First-principles data

| Compound | Space group | System | Method | Remark | Result |
|---|---|---|---|---|---|
| bare Ru(0001) | - | (cyclopentadienyl)tris(dimethylamido)hafnium adsorbed on a full inhibitor layer of 1,2,4-triazole (bound by triazole → C2H3N3*; 3.8 per nm²), 1.57 nm² cell | transition-state theory on r2SCAN+rVV10 | not checked against measurements; with estimated vibrations | Arrhenius activation energy of molecular desorption (250 °C) 0.87 eV; log10 of the prefactor of molecular desorption in s⁻¹ (250 °C) 19.1; log10 of the rate constant of molecular desorption in s⁻¹ (150 °C) 8.8; log10 of the rate constant of molecular desorption in s⁻¹ (250 °C) 10.8; log10 of the rate constant of molecular desorption in s⁻¹ (350 °C) 12.1 |
| NiAs-type NiBi | - | - | LAK | not checked against measurements | ballistic conductance per area (across the (0001) plane) 0.804 ×10¹⁵ S/m²; ballistic conductance per area (across the (10-10) plane) 0.834 ×10¹⁵ S/m²; ballistic conductance per area (across the (11-20) plane) 0.855 ×10¹⁵ S/m²; ballistic conductance per area (across the (10-11) plane) 0.812 ×10¹⁵ S/m²; ballistic conductance per area (mean over all planes) 0.813 ×10¹⁵ S/m² |
| the reaction C2H2* → CHC* + H* on Si-terminated CoSi2(111) | - | - | rev-vdW-DF2 | not checked against measurements | reaction energy (each species adsorbed separately) 0.89 eV |
| cubic SiC (3C, F-43m) with 3.12% of the carbon atoms replaced by antimony (1.5×10²¹ cm⁻³) | - | periodically repeated neutral dopants, lattice constants fixed at the undoped r2SCAN values, no SOC | LAK on r2SCAN geometries | not checked against measurements | shift of the valence band edge on doping (aligned at the host's cores) 0.440 eV; spectral weight kept by the valence band edge 52 %; share of the valence band edge on Sb 27 %; shift of the conduction band edge on doping (aligned at the host's cores) -0.178 eV; spectral weight kept by the conduction band edge 97 %; share of the conduction band edge on Sb 4.7 % |
| Cu monomer on bare GaAs(110) | - | - | HSE06//r2SCAN+rVV10 | the same calculation in r2SCAN+rVV10 missed its lab check on barriers; the adatom is metastable, as it's lower once it enters or rearranges the surface | hopping diffusion barrier in the easiest direction 0.109 eV; hopping diffusion barrier in the second easiest direction 0.732 eV |
| CuAl2 | I4/mcm | Pd_Al | DFT-r2SCAN | not checked against measurements | formation energy relative to that of Pd's most stable site (extreme Cu-rich limit, where a native defect costs no energy) 0.00 eV; formation energy relative to that of Pd's most stable site (extreme Al-rich limit, where a native defect costs no energy) 1.30 eV; formation energy relative to that of Pd's most stable site (chemical potentials midway between their two extremes) 0.64 eV |
| gaseous Ru(PhEt)(chd) | - | name: (1,3-cyclohexadiene)(ethylbenzene)ruthenium | ωB97X-D3(BJ) | - | zero-point energy 7.799 eV |
| gaseous Mn(OH)(CO)3⁺ | - | sextet, cation of: tricarbonyl(hydroxo)manganese | ωB97X-D3(BJ) | - | zero-point energy 0.896 eV |
| the reaction BHF* → BH* + F* on Mo(321) | - | - | RPBE//rev-vdW-DF2 | - | activation barrier from the adsorbed reactant 0.33 eV |
| amorphous InGaZnO4 | - | In atom (bonded to 5 O; 2.90 Å from the defect) at an O vacancy holding two H (charge +2; as one H on metal and a hydroxyl; the missing O was bonded to 1 In, 1 Ga and 1 Zn; nearest metals Zn at 1.9 Å, Ga at 2.0 Å, In at 2.5 Å, Ga at 2.7 Å and Ga at 3.1 Å) | DFT-r2SCAN | such values missed their lab check, which had only other elements; a learned potential made the glass; the sign means little, as η is near 1 | quadrupole coupling C_Q of ¹¹⁵In -190 MHz; field-gradient asymmetry η 0.96 |
| alpha-quartz SiO2 | P3221 | Tc on Si's site, in its lowest form at each charge | DFT-HSE06 | the spin is unsure; not checked against measurements | transition level above valence band (0/-1) 4.84 eV; pressure coefficient of the transition level's height above the valence band (0/-1) 125 meV/GPa; pressure coefficient of the transition level's depth below the conduction band (0/-1) -20 meV/GPa |
| polar orthorhombic (Pca21) HfO2 with Al on 6.25% of the cation sites and compensating vacancies on 1.56% of the O sites, with the dopants filling adjacent cation planes in turn, normal to the polar phase's b axis | - | stress-free, Hf30Al2O63 cell, uniform polarization reversal with the polar and spacer layers swapping roles | HSE06 on r2SCAN+rVV10 geometries | not checked against measurements; may be too low, as this method's own top may lie elsewhere; another path to the same state is lower | switching barrier 29.6 meV per formula unit |
| rutile TiO2 | P42/mnm | Pd_i | r2SCAN with HSE06 band edges | a lower state may be missing; less sure for a partly filled d or f shell; the host's gap is unsure | transition level above valence band (+2/0) 2.62 eV; transition level below conduction band (+2/0) 0.75 eV |
| chlorinated α-Al2O3(0001), with 5.1 terminal Cl and 5.1 bridging OH per nm² | - | etch step *AlCl + *OH + HCl(g) → *AlCl-Cl + H2O(g) (HCl turning OH into H2O), 1.37 nm² surface cell | r2SCAN+rVV10 | not checked against measurements; the product is barely a minimum | reverse barrier (from the adsorbed products) 0.00 eV |
| atomic N adsorbed on hydroxylated bixbyite In2O3(111), with 3.4 bridging OH per nm² | - | adsorbate density 0.56 nm^-2 | HSE06-D3//r2SCAN+rVV10 | not checked against measurements; the gap nearly closes, so it's sensitive to the cell and method; a bond of the surface opens | adsorption energy (negative if bound) -2.21 eV; adsorption energy (against half a free N2 molecule) 2.69 eV |
| TiN(001)/a-HfO2/a-SiO2/TiN(001) with 1.7 nm⁻² of excess O | - | Ti atom (bonded to 1 O at 1.70 Å and 5 N at 2.13 to 2.47 Å; bonded to the added O; 0.3 Å outside the electrode's outer plane against the amorphous SiO2) at interstitial O (2.0 Å into the amorphous SiO2 from the electrode's outer plane) in a stack | LAK ΔSCF on r2SCAN geometries | atoms' shifts narrowly missed their lab check; one small model of the interface | core-level Ti 2p3/2 binding energy (from the Fermi level, calibrated to one measured line) 455.83 eV; core-level Ti 2p binding-energy shift (relative to the mean line inside the electrode without the defect) 0.83 eV |
| hydroxylated m-HfO2(-111) slab with 2.3 singly coordinated and 2.3 bridge-bonded OH groups per nm² of surface | - | C atom (in CHO2; bonded to H and 2 O) of reacted HCOOH (split into CHO2 (on Hf) and H (on O)), 0.76 nm⁻² coverage | PBEsol ΔSCF on r2SCAN+rVV10 geometries | not checked against measurements; other products may be lower; less sure, as electrons probably drifted into a level that the hole pulls down | core-level C 1s binding-energy shift (relative to C bonded to H and 2 O in gaseous HCOOH) -1.91 eV |
| interstitial H in a stack of orthorhombic Hf0.5Zr0.5O2 between TiN(111) electrodes | - | 2.6 Å deep in the electrode from interface 1, areal density 6.3×10¹³ cm⁻² | DFT-r2SCAN | one site in one model; the oxide holds a little charge at the Fermi level; only its sign was checked against measurements | shift of the electron barrier (positive if the effective work function rises) -0.01 eV |
| GaS (3 ML, AbbA BccB CaaC stacking) | - | bottom-up stacking notation, uppercase anions | optB86b-vdW | not checked against measurements | lattice constant (fixed at the lone layer's) 3.592 Å; interlayer binding energy (per interface) 19.22 meV/Å²; electrostatic potential step (vacuum above minus below) -31.2 mV; out-of-plane 2D polarization (positive upward) -0.276 pC/m |
| gas-phase reaction TiCp(NMe2)3 → TiCpH(NMe2)2 + MeN=CH2 | - | - | PBE0-D3(BJ) | not checked against measurements | activation enthalpy at 298 K (one step) 210.7 kJ/mol; activation entropy at 298 K and 1 bar (one step) -27 J/(mol K) |
| monoclinic HfO2 (P21/c) alloyed with Ti at 6.25% of the metal sites | - | in-plane lattice fixed to the polar phase's (111) plane at +3% biaxial strain, most stable orientation of this phase, one Hf30Ti2O64 special quasirandom structure | r2SCAN+rVV10 | - | effective coordination number of Ti 6.0; mean bond length of Ti 2.023 Å; effective coordination number of Hf 6.7; mean bond length of Hf 2.126 Å; effective coordination number of O 3.4; mean bond length of O 2.117 Å |
| TaOsTe4 | Pmn21 | r2SCAN-relaxed structure, a < b < c | LAK | without dispersion, so weakly bound layers or chains may lie too far apart | mean Fermi velocity 3.13 ×10⁵ m/s |
| bare cubic TaN(100), distorted | - | reaction BuPO3H2 → O2P(OH)Bu* + H* (by O-H scission, on the surface's metal atoms; BuPO3H2 = butylphosphonic acid), 1.54 nm² cell, gas at 10 Pa | transition-state theory on rev-vdW-DF2//r2SCAN+rVV10 | this method missed its lab check on sticking probabilities; a structure isn't fully relaxed; its electronic state is in doubt; the adsorbed molecule has all but reacted; the ideal slab's distortion is peculiar to this cell; with estimated vibrations | log10 of the net rate per site in s⁻¹, ignoring competing reactions (150 °C) 4.1; log10 of the net rate per site in s⁻¹, ignoring competing reactions (250 °C) 4.3; log10 of the net rate per site in s⁻¹, ignoring competing reactions (350 °C) 4.3; log10 of the net rate per site in s⁻¹, ignoring competing reactions (450 °C) 4.2 |
| S substituting for Sc at the coincidence interface of Al3Sc(111) with Ti-terminated TiN(111) | - | substituting for Sc 0.6 Å from the interface plane, one solute atom per 0.87 nm², matched at 1:4 surface cells, rotated by 0°, TiN strained by -3.4% and -3.4% | DFT-r2SCAN | not checked against measurements; an idealized interface, with no sites tried inside the TiN | segregation energy from a substitutional site in bulk Al3Sc (negative if bound) -2.22 eV |